Calculated properties

formula, symmetry, system, method, result
IrRb₂Cs₂O₄, C2/m, -, r2SCAN meta-GGA, atomic volume 23 Å³/atom
PbZrO3, Pnma, -, r2SCAN meta-GGA, bulk-to-shear modulus ratio 2.32; longitudinal wave velocity 5.63 km/s; transverse acoustic velocity 2.95 km/s; Debye sound velocity vD 3.30 km/s; TD 406 K; minimum lattice thermal conductivity κ_min 1.1 W m⁻¹ K⁻¹
Au₅Ag, Amm2, -, r2SCAN meta-GGA, density of states at the Fermi level 0.26 per eV per atom
SnPO4, C2/m, -, r2SCAN meta-GGA, mh* (17° from c) 1.4 m₀; b-axis hole effective mass 2.6 m₀; hole mass 17° off the bc-plane normal 9.3 m₀
Cu₂Co₃La, P6/mmm, -, r2SCAN meta-GGA, nearest-neighbour spacing d(Co–Co) 2.50 Å; minimum Co–Cu interatomic distance 2.52 Å; minimum La–Cu interatomic distance 2.89 Å
AuBa₂Ge, Cmcm, -, r2SCAN meta-GGA, interband part of Im ε(ω) at a photon energy of 0.5 eV 8.1; interband part of Im ε(ω) at a photon energy of 0.75 eV 20; interband part of Im ε(ω) at a photon energy of 1 eV 19; interband part of Im ε(ω) at a photon energy of 1.25 eV 20; interband part of Im ε(ω) at a photon energy of 1.5 eV 12; interband part of Im ε(ω) at a photon energy of 2 eV 8.3
Ni₃Fe₄, P6/mmm, -, r2SCAN meta-GGA, C_abs/V of a small sphere in water (400–700 nm) 13 μm²/μm³; C_abs/V of a small sphere in water (700–1350 nm) 4.5 μm²/μm³
Ca2MgPt2In3, Cm, -, r2SCAN meta-GGA, unscreened Drude plasma energy 4.26 eV; minimum unscreened plasma energy over polarizations 3.34 eV; lowest plasmon excitation energy 11.45 eV; plasmonic quality factor −ε1/ε2 at 633 nm 0.28; solar absorptance αs (opaque) 39 %; visible light transmittance of a 10 nm film 32 %
Pt₉V₂Ti, P4/mmm, -, r2SCAN meta-GGA, number of 3d electrons per titanium atom in filled states 2.7; Ti 3d-band center vs. EF (occupied states) -3.22 eV; number of 3d electrons per vanadium atom in filled states 3.7; V 3d-band center vs. EF (occupied states) -2.14 eV; number of 5d electrons per platinum atom in filled states 8.9; Pt 5d-band center vs. EF (occupied states) -3.88 eV
Mg₃CaBa₂, P4/mmm, -, r2SCAN meta-GGA, intensity reflection coefficient at 450 nm 58 %; intensity reflection coefficient at 550 nm 56 %; intensity reflection coefficient at 633 nm 52 %; intensity reflection coefficient at 650 nm 52 %
SnIn₂Mg₈, C2/m, -, r2SCAN meta-GGA, elastic stiffness constant C46 -0.1 GPa
C₃H₉N₃O₂, P2₁2₁2₁, -, r2SCAN+rVV10, electron DOS mass mde 4.9 m₀; effective density of states in the conduction band at 300 K 2.7e+20 per cm³; energy separation to the next conduction band 0.00 eV; effective mass of holes 5.9 m₀; mh* (DOS) 7.6 m₀; effective density of states for holes at T = 300 K 5.3e+20 per cm³
CrSbSe₃, P2₁/m, -, r2SCAN+rVV10, mean Cr spin moment together with the spin it induces in its surroundings 3 μB
PdRhCaAs₂, I4̄m2, -, r2SCAN meta-GGA, Ca 3d partial density of states at the Fermi level per eV per Ca atom 0.44; Rh 4d partial density of states at the Fermi level per eV per Rh atom 1.42; Pd 4d partial density of states at the Fermi level per eV per Pd atom 0.54; As 4s partial density of states at the Fermi level per eV per As atom 0.053; As 4p partial density of states at the Fermi level per eV per As atom 0.51
Ru₅Sc₂P₃, Cmc2₁, ruthenium-99 Mössbauer spectra, r2SCAN meta-GGA, ⟨δ⟩ relative to Ru metal -0.38 mm/s
LaNiO2(O2), P-1, -, r2SCAN+U, mean La Bader volume 18.2 Å³; mean Ni Bader volume 9.5 Å³; mean O Bader volume 12.4 Å³
AgSCl, Cm, -, HSE06 hybrid DFT, theoretical minimum direct energy gap 1.18 eV; theoretical band gap in the presence of spin-orbit coupling 0.52 eV
ZnMg₄Sr₅, P4/mmm, -, r2SCAN meta-GGA, unscreened Drude plasma energy 4.24 eV; lowest plasmon excitation energy 8.86 eV; plasmonic quality factor −ε1/ε2 at 633 nm 0.45; solar absorptance αs (opaque) 34 %; visible light transmittance of a 10 nm film 38 %; width of the energy range where the principal components of Re ε differ in sign 0.00 eV
SnAuSc₄N₂, P6̄m2, -, r2SCAN meta-GGA, C_abs/V of a small sphere in water (400–700 nm) 23 μm²/μm³; C_abs/V of a small sphere in water (700–1350 nm) 6.8 μm²/μm³
Al₂RuLa₈, C2/m, -, r2SCAN meta-GGA, atomic volume 30 Å³/atom
Zn₅IrLa₂, Cmcm, -, r2SCAN meta-GGA, interband part of Im ε(ω) at a photon energy of 0.5 eV 110; interband part of Im ε(ω) at a photon energy of 0.75 eV 74; interband part of Im ε(ω) at a photon energy of 1 eV 59; interband part of Im ε(ω) at a photon energy of 1.25 eV 41; interband part of Im ε(ω) at a photon energy of 1.5 eV 25; interband part of Im ε(ω) at a photon energy of 2 eV 17
ZnAu₄Pd₄, I4/mmm, -, r2SCAN meta-GGA, formation energy -0.2 eV/atom
Pd₃CaO₆, Cmmm, -, r2SCAN meta-GGA, elastic stiffness constant C44 37.8 GPa; elastic stiffness constant C55 51.4 GPa; elastic stiffness constant C66 95.4 GPa
Ag₂LiAsO₄, I4̄, -, r2SCAN meta-GGA, minimum As–O interatomic distance 1.70 Å; minimum Li–O interatomic distance 1.93 Å; minimum Ag–O interatomic distance 2.35 Å